Calculated properties

When Ge2 Mn1 Ni1 Y1 (#22) is calculated with HSE06, the calculated E_g is 0.00 eV. We ran PBEsol on Hf1 P2 Sc2 (#71) and found that its volume is 19.9 Å^3/atom. When Cu1 Ni1 O2 (#12) is calculated with PBEsol, the unit-cell parameter a is 5.278 angstrom, the b-axis lattice constant is 2.812 angstrom, the unit-cell parameter c is 5.471 angstrom, the calculated density is 6.895 g/cc, the nearest-neighbor distance averaged over all atoms is 1.974 angstrom and the average distance between Cu and its 4 nearest neighbours is 1.992 angstrom. When P1 Pd1 Y1 (#194) (lattice parameters set to LaPdP values) is calculated with HSE06, the calculated E_g is 0.00 eV.